Simulation summary

Formula; Theory; Remark; Result
decomposition of surface-bound Ru(C2H5) to surface-bound Ru(C2H4) and hydrogen adatom on Ru(0001); r2SCAN+rVV10//rev-vdW-DF2; "the same calculation in rev-vdW-DF2 missed its lab check; the barrier may be too low, as DFT didn't follow the whole path"; activation barrier from the adsorbed reactant 0.15 eV
the reaction CH3Cl* → CH3* + Cl* on Mo(110); optB88-vdW//rev-vdW-DF2; the same calculation in rev-vdW-DF2 missed its lab check; "activation barrier from the adsorbed reactant 0.23 eV; energy of the transition state relative to the gas-phase reactant -0.47 eV"